{"formula": "alpha-quartz SiO2", "sg": "P3221", "case": "interstitial C, charge +1, spin 1/2, about C1 symmetry, nucleus: O with 2 Si at 1.58 to 1.64 Å, 3.03 Å from the atom with the most spin", "xc": "HSE", "remark": "a lower, rearranged state exists", "Fermi contact hyperfine coupling a_iso of ¹⁷O [MHz]": -10.1, "anisotropic part b of the ¹⁷O hyperfine interaction (A∥ = a_iso + 2b) [MHz]": -4.21, "¹⁷O quadrupolar coupling constant CQ [MHz]": -5.43, "nuclear quadrupole coupling asymmetry η": 0.25, "net spin within the atom's Voronoi cell [electrons]": 0.021, "s contribution to the site's PAW-sphere spin magnetisation [electrons]": 0.001}
{"formula": "monoclinic hafnium oxide", "sg": "P2_1/c, #14", "case": "S_O center, charge +3, spin 1/2, on the O site with 3 Hf at a mean 2.08 Å, about C1 symmetry, nucleus: O with 1 S at 1.98 Å and 3 Hf at 2.12 to 2.20 Å, 1.98 Å from the atom with the most spin", "xc": "r2SCAN on HSE06 geometries", "remark": "this charge is never the stable one; in a test radical the isotropic part was over 25% off the all-electron value", "Fermi contact hyperfine coupling a_iso of ¹⁷O [MHz]": -44.1, "anisotropic part b of the ¹⁷O hyperfine interaction (A∥ = a_iso + 2b) [MHz]": -23.1}
{"formula": "α-Al2O3", "sg": "R-3c", "case": "interstitial O, charge +2, spin 1, about C1 symmetry, nucleus: O with 4 Al at 1.83 to 2.04 Å, 4.7 Å from the atom with the most spin", "xc": "r2SCAN on HSE06 geometries", "remark": "a lower, rearranged state exists; the ground state is unsure; in a test radical the isotropic part was over 25% off the all-electron value", "Fermi contact hyperfine coupling a_iso of ¹⁷O [MHz]": -3.59, "anisotropic part b of the ¹⁷O hyperfine interaction (A∥ = a_iso + 2b) [MHz]": -4.12}